Calculated properties

At the PBEsol, from the optical spectrum level, AlTi₂V₂N₃ (No. 194) (wavelength: 633, thickness: 10) shows a free-carrier plasma energy of 2.98 eV.
At the r2SCAN+rVV10 level, GeSiTe₃ (No. 2) shows a magnetic moment of 0.00 μB per atom.
At the DFT (PBEsol) level, the (20-21) surface of LaCo2Ga9 (P6/mmm) (no spin) shows a WF of 4.30 eV.
At the r2SCAN meta-GGA level, CdZn₂O₃ (No. 44) shows a LTC in the direction of easiest heat flow at 300 K from the phonon Boltzmann equation at the r2SCAN level of 19.37 W/m-K.
At the r2SCAN+rVV10 level, cadmium orthoarsenate (No. 14) shows a magnetic moment of 0.00 μB per atom.
According to r2SCAN meta-GGA, HfSnO₄ (No. 13) has a calculated bandgap energy of 4.11 eV.
According to strained cells' levels (r2SCAN, without spin-orbit coupling), Ba₂CuScO₄ (No. 123) has a hole deformation potential of 2.1 eV.
At the r2SCAN, for the best-conducting or the mean polarisation level, Tm₆Ni₂Sn (No. 71) (remark: above a zero of ε1 at 0.63 eV that is too damped to count) shows a lowest plasmon energy for the most conductive or the average polarisation of 13.73 eV.
According to r2SCAN+rVV10, defect chalcopyrite zinc indium selenide has a lowest zone-center optical phonon frequency of 67 1/cm and a maximum phonon frequency ω_max of 239.3 1/cm.
According to r2SCAN meta-GGA, the (112) surface of MnPt (P4/mmm) has a WF of 4.41 eV.
At the rev-vdW-DF2 level, Sc5Bi4Te (I4/m) shows a formation enthalpy of -0.83 eV/atom.
According to r2SCAN+rVV10, CeHf3O8 (P-1) has a cell volume per atom of 12.0 Å3/atom.
At the r2SCAN with the coupling to phonons level, LaRhCd₃ (No. 11) shows a γ (r2SCAN, with SOC correction if any) of 6.35 mJ/(mol K²).
At the HSE06 hybrid DFT level, ordered Ga₀.₅Al₀.₅Te (No. 187) shows a Nv*K* (electrons, HSE06) of 3.5, a minimum eigenvalue of the electron effective mass tensor at the HSE06 level of 0.35 m₀, a HSE06 conduction-band effective mass in the heavy-mass direction of 0.99 m₀, a minimum same-k energy spacing from the lowest conduction band to the next near the conduction band minimum in HSE06 of 0.23 eV, an assured electron complexity factor (HSE06) of 3.5 and an assured m*_DOS,e (HSE06) of 1.03 m₀.
At the r2SCAN meta-GGA level, Na₃BeAlSi₂O₈ (No. 18) shows a density of 2.69 g/cm^3, an energy relative to competing phases of -11 meV atom⁻¹ and a cohesive energy of 5.67 eV/atom. As measured, Na3BeAlSi2O8 (P21212) has a density of 2.4 g/cm³ (orthorhombic, single crystal, measured density).
At the r2SCAN meta-GGA level, TiRh₃ (No. 221) shows a magnetic moment of 0.00 μB per atom.